Within r2SCAN+rVV10, ilmenite-type CaSnO3 (0001) deposited on BaO (100) is found to have a work of separation of 0.845 J/m2, a shortest interfacial contact distance of 2.17 Å and an interface dipole potential step ΔV of -2.26 eV.
Within r2SCAN with HSE06 band edges, amorphous ZrO2 with a Mo3Ti metal gate (remark: a learned potential made the glass; doubtful) is found to have a Schottky barrier to the valence band of 3.92 eV.